We ran PBEsol on a 5-atom Al nanocluster on β-Si3N4(10-10) whose surface holds 4.5 NH2 and 4.5 NH per nm² (without surface reaction) (remark: the same calculation in r2SCAN+rVV10 missed its lab check; the flat form isn't level) and found that its E_upright/heaped − E_flat is -0.36 eV.